Calculated properties

Ti3ZrSi2Ge2 [Pm] by r2SCAN+D3(BJ) => mean atomic volume 15.8 Å^3/atom
Ni2NbCd [P4/mmm] by WC => near-Fermi-level density of states (DOS, window half-width ≈ 0.2 eV) 0.715 states/eV per atom